Calculated properties

compound; case; theory; remark; result
bulk SiGe (F-43m) in which 3.12% of the germanium sites are occupied by boron (impurity density 7.3×10²⁰ cm⁻³); ordered alloy, periodic array of neutral dopants, at the undoped r2SCAN lattice, no spin-orbit coupling; LAK on r²SCAN geometries; not checked against measurements; Fermi level below the valence band edge (undoped host with as many holes in jellium) 0.289 eV
crystalline InAs (F-43m) containing 6.25 Zn_In impurities per hundred In sites (1.1×10²¹ cm⁻³); periodic array of neutral dopants, at the undoped r2SCAN+rVV10 lattice, no spin-orbit coupling; TASK on r²SCAN geometries; not checked against measurements; "Fermi level below the valence band edge 0.281 eV; Fermi level below the conduction band edge 0.962 eV"
2H-MoSe2 (P63/mmc) with Ta on 2% of the Mo sites (3.2×10²⁰ cm⁻³); bulk layered crystal, periodic array of neutral dopants, at the undoped r2SCAN+rVV10 lattice, no spin-orbit coupling; LAK on r²SCAN+rVV10 geometries; not checked against measurements; "Fermi level below the valence band edge (undoped host with as many holes in rigid bands) 0.182 eV; density of states at the Fermi level (undoped host with as many holes in rigid bands) 2.7e+21 per eV per cm³"
bulk SiGe (F-43m) in which 3.7% of the germanium sites are occupied by indium (impurity density 8.7×10²⁰ cm⁻³); ordered alloy, periodic array of neutral dopants, at the undoped r2SCAN lattice, no spin-orbit coupling; LAK on r²SCAN geometries; not checked against measurements; "Fermi level below the valence band edge (undoped host with as many holes in rigid bands) 0.321 eV; density of states at the Fermi level (undoped host with as many holes in rigid bands) 4.4e+21 per eV per cm³"
crystalline InP (F-43m) containing 6.25 Si_P impurities per hundred P sites (1.2×10²¹ cm⁻³); periodic array of neutral dopants, at the undoped r2SCAN+rVV10 lattice, no spin-orbit coupling; LAK on r²SCAN geometries; not checked against measurements; "Fermi level below the valence band edge (undoped host with as many holes in rigid bands) 0.258 eV; density of states at the Fermi level (undoped host with as many holes in rigid bands) 7.5e+21 per eV per cm³"
3C-SiC (F-43m) with B on 6.25% of the C sites (3.0×10²¹ cm⁻³); periodic array of neutral dopants, at the undoped r2SCAN lattice, no spin-orbit coupling; HSE06 on r²SCAN geometries; not checked against measurements; Fermi level below the valence band edge (undoped host with as many holes in jellium) 0.294 eV
4H-SiC:Al (P63mc, [Al] = 3.0×10²¹ cm⁻³, 6.25% of Si sites); periodic array of neutral dopants, site beside 4 C (hexagonal), at the undoped r2SCAN lattice, site symmetry 3m, no spin-orbit coupling; LAK on r²SCAN geometries; "not checked against measurements; another form is close in energy, and other methods may prefer it; the Fermi level is uncertain"; "Fermi level below the valence band edge 0.268 eV; Fermi level below the conduction band edge 3.182 eV"
c-Si (Fd-3m) at a substitutional In doping level of 2.3×10²⁰ cm⁻³ (atomic fraction 0.463%); periodic array of neutral dopants, at the undoped r2SCAN lattice, no spin-orbit coupling; TASK on r²SCAN geometries; not checked against measurements; "Fermi level below the valence band edge (undoped host with as many holes in rigid bands) 0.133 eV; density of states at the Fermi level (undoped host with as many holes in rigid bands) 2.7e+21 per eV per cm³"
crystalline InP (F-43m) containing 6.25 Mg_In impurities per hundred In sites (1.2×10²¹ cm⁻³); periodic array of neutral dopants, at the undoped r2SCAN+rVV10 lattice, no spin-orbit coupling; HSE06 on r²SCAN geometries; not checked against measurements; "Fermi level below the valence band edge 0.271 eV; Fermi level below the conduction band edge 1.744 eV"
crystalline InP (F-43m) containing 6.25 Cd_In impurities per hundred In sites (1.2×10²¹ cm⁻³); periodic array of neutral dopants, at the undoped r2SCAN+rVV10 lattice, no spin-orbit coupling; HSE06 on r²SCAN geometries; not checked against measurements; "Fermi level below the valence band edge (undoped host with as many holes in rigid bands) 0.284 eV; density of states at the Fermi level (undoped host with as many holes in rigid bands) 6.8e+21 per eV per cm³"
bulk SiGe (F-43m) in which 1.56% of the silicon sites are occupied by indium (impurity density 3.7×10²⁰ cm⁻³); ordered alloy, periodic array of neutral dopants, at the undoped r2SCAN lattice, no spin-orbit coupling; LAK on r²SCAN geometries; not checked against measurements; "Fermi level below the valence band edge 0.172 eV; Fermi level below the conduction band edge 1.177 eV"
crystalline InAs (F-43m) containing 6.25 Be_In impurities per hundred In sites (1.1×10²¹ cm⁻³); periodic array of neutral dopants, at the undoped r2SCAN+rVV10 lattice, no spin-orbit coupling; LAK on r²SCAN geometries; not checked against measurements; "Fermi level below the valence band edge 0.263 eV; Fermi level below the conduction band edge 0.883 eV"
4H-SiC:Al (P63mc, [Al] = 1.0×10²¹ cm⁻³, 2.08% of Si sites); periodic array of neutral dopants, site beside 4 C (hexagonal), at the undoped r2SCAN lattice, site symmetry 3m, no spin-orbit coupling; LAK on r²SCAN geometries; "not checked against measurements; another form is close in energy, and other methods may prefer it"; Fermi level below the valence band edge (undoped host with as many holes in jellium) 0.165 eV
bulk InAs (F-43m) in which 1.56% of the arsenic sites are occupied by germanium (impurity density 2.8×10²⁰ cm⁻³); periodic array of neutral dopants, at the undoped r2SCAN+rVV10 lattice, no spin-orbit coupling; r2SCAN; not checked against measurements; "Fermi level below the valence band edge (undoped host with as many holes in rigid bands) 0.115 eV; density of states at the Fermi level (undoped host with as many holes in rigid bands) 3.7e+21 per eV per cm³"
GaAs (F-43m) with Mg on 1.56% of the Ga sites (3.4×10²⁰ cm⁻³); periodic array of neutral dopants, at the undoped r2SCAN lattice, no spin-orbit coupling; LAK on r²SCAN geometries; not checked against measurements; Fermi level below the valence band edge (undoped host with as many holes in jellium) 0.141 eV
GaAs (F-43m) with Mg on 6.25% of the Ga sites (1.4×10²¹ cm⁻³); periodic array of neutral dopants, at the undoped r2SCAN lattice, no spin-orbit coupling; HSE06 on r²SCAN geometries; not checked against measurements; "Fermi level below the valence band edge (undoped host with as many holes in rigid bands) 0.354 eV; density of states at the Fermi level (undoped host with as many holes in rigid bands) 6.2e+21 per eV per cm³"
2H-phase WSe2 (P63/mmc) with 2.08% As-for-Se substitution (dopant concentration 6.7×10²⁰ cm⁻³); bulk layered crystal, periodic array of neutral dopants, at the undoped r2SCAN+rVV10 lattice, no spin-orbit coupling; LAK on r²SCAN+rVV10 geometries; not checked against measurements; "Fermi level below the valence band edge (undoped host with as many holes in rigid bands) 0.300 eV; density of states at the Fermi level (undoped host with as many holes in rigid bands) 5.2e+21 per eV per cm³"
bulk SiGe (F-43m) in which 1.56% of the germanium sites are occupied by indium (impurity density 3.7×10²⁰ cm⁻³); ordered alloy, periodic array of neutral dopants, at the undoped r2SCAN lattice, no spin-orbit coupling; TASK on r²SCAN geometries; not checked against measurements; "Fermi level below the valence band edge (undoped host with as many holes in rigid bands) 0.213 eV; density of states at the Fermi level (undoped host with as many holes in rigid bands) 2.7e+21 per eV per cm³"
crystalline GaAs (F-43m) containing 6.25 Ge_As impurities per hundred As sites (1.4×10²¹ cm⁻³); periodic array of neutral dopants, at the undoped r2SCAN lattice, no spin-orbit coupling; TASK on r²SCAN geometries; not checked against measurements; "Fermi level below the valence band edge (undoped host with as many holes in rigid bands) 0.364 eV; density of states at the Fermi level (undoped host with as many holes in rigid bands) 6.1e+21 per eV per cm³"
4H-SiC (P63mc) with B on 1.56% of the Si sites (7.6×10²⁰ cm⁻³); periodic array of neutral dopants, site beside 4 C (hexagonal), at the undoped r2SCAN lattice, site symmetry 3m, no spin-orbit coupling; LAK on r²SCAN geometries; "not checked against measurements; another form is close in energy, and other methods may prefer it"; "Fermi level below the valence band edge 0.130 eV; Fermi level below the conduction band edge 3.098 eV"
3C-SiC (F-43m) with B on 0.926% of the Si sites (4.5×10²⁰ cm⁻³); periodic array of neutral dopants, at the undoped r2SCAN lattice, no spin-orbit coupling; r2SCAN; not checked against measurements; "Fermi level below the valence band edge (undoped host with as many holes in rigid bands) 0.066 eV; density of states at the Fermi level (undoped host with as many holes in rigid bands) 9.5e+21 per eV per cm³"
4H-SiC:Ga (P63mc, [Ga] = 1.3×10²¹ cm⁻³, 2.78% of Si sites); periodic array of neutral dopants, site beside 4 C (hexagonal), at the undoped r2SCAN lattice, site symmetry 3m, no spin-orbit coupling; r2SCAN; "not checked against measurements; another form is close in energy, and other methods may prefer it"; "Fermi level below the valence band edge 0.164 eV; Fermi level below the conduction band edge 2.708 eV"
bulk SiGe (F-43m) in which 3.7% of the silicon sites are occupied by indium (impurity density 8.7×10²⁰ cm⁻³); ordered alloy, periodic array of neutral dopants, at the undoped r2SCAN lattice, no spin-orbit coupling; HSE06 on r²SCAN geometries; not checked against measurements; "Fermi level below the valence band edge (undoped host with as many holes in rigid bands) 0.323 eV; density of states at the Fermi level (undoped host with as many holes in rigid bands) 4.3e+21 per eV per cm³"
bulk InAs (F-43m) in which 3.12% of the indium sites are occupied by cadmium (impurity density 5.6×10²⁰ cm⁻³); periodic array of neutral dopants, at the undoped r2SCAN+rVV10 lattice, no spin-orbit coupling; HSE06 on r²SCAN geometries; not checked against measurements; Fermi level below the valence band edge (undoped host with as many holes in jellium) 0.193 eV